Formula  Space group  Case  Theory  Remark  Result
RuTi₂  I4/mmm, no. 139  -  r²SCAN  -  density of states within about 0.2 eV of the Fermi level 0.967 states/eV per atom; mean Fermi velocity 3.050 10⁵ m/s
Al₂CaZn₄  I4/mmm, no. 139  neutral N at an interstitial site, 28-atom cell  HSE03  -  density of states within about 0.4 eV of the Fermi level 0.297 states/eV per atom
cubic Rb3Bi  Fm-3m  (110) surface, 6.3 Å film  AM05  -  electron affinity 0.85 eV
Mg6AuZn  I4/mmm  (100) surface, 6.8 Å film  HSE  -  calculated band gap 0.00 eV
ordered ZnS₀.₅Se₀.₃₇₅Te₀.₁₂₅  P3m1, no. 156  neutral vacant Se site (site 2 of 3), 48-atom cell  SOGGA  -  calculated widest gap near the Fermi level 0.214 eV; calculated gap between filled and empty levels 0.214 eV
MgNiO₃  Pnma, no. 62  -  AM05  -  density of states within about 0.4 eV of the Fermi level 0.461 states/eV per atom
Pb₆SrY  Fm-3m, no. 225  Ag on the Pb site, 1 in 24  optB88-vdW  -  density of states within about 0.4 eV of the Fermi level 0.435 states/eV per atom
Ag₂LaSr₃Zn₂  Cm, no. 8  -  r²SCAN  -  bulk modulus 31 GPa
Mg2Pd3Sn3  P63/mcm  Pb substituting for Mg, 1 in 8  GGA-PBEsol  -  substitution energy 1.35 eV
In3PAs2  Cm  neutral In vacancy (site 5 of 6), 36-atom cell  B1WC  -  largest spin moment on one atom 0.147 μB
CFLaN₂  P2₁/m, no. 11  (110) slab, 6.3 Å film  r²SCAN  -  surface energy 0.56 J/m2
C₉Ca₉SeTe₂  P-62m, no. 189  -  GGA-PBEsol  -  bulk modulus 59 GPa
SnTi₅  Cmmm, no. 65  -  GGA-PBEsol  -  density of states within about 0.2 eV of the Fermi level 1.222 states/eV per atom
Au₉Mg₂  P-1, no. 2  neutral vacant Au site (site 2 of 5), 33-atom cell, Mg-rich  HSE  doubtful: it includes the strain energy of another functional's geometry  defect formation energy 0.37 eV
Au₂Cu₂Sn  P4/mbm, no. 127  (100) slab, 3.5 Å film  GGA-PBEsol  -  work function 4.54 eV
FeSb₃Se₂Te₂Y₈  C2/m, no. 12  -  GGA-PBEsol  -  volume 26.4 Å³/atom